Calculated properties

Si(110) with a monolayer of H (one on each outermost Si atom), etch step (*Si)(*SiH)2SiH + H(g) → (*SiH)2SiH2 + *Si• (H• breaking the Si-Si back bond), A_cell = 1.25 nm² | r2SCAN+rVV10 | Δμ_z per cell (surface with adsorbed products − initial surface, z pointing out of the surface) -0.03 e Å